{"formula": "H-covered Si(001)-2×1, strained by −3.0% in its plane", "case": "reaction BH3(g) + H* → BH2* + H2(g) (exchange with a surface group; the two bonds swap partners) at a surface Si atom, 2.22 nm² cell", "xc": "r2SCAN+rVV10", "remark": "other bonds change too", "length of the newly formed B-Si bond in the product [Å]": 1.92}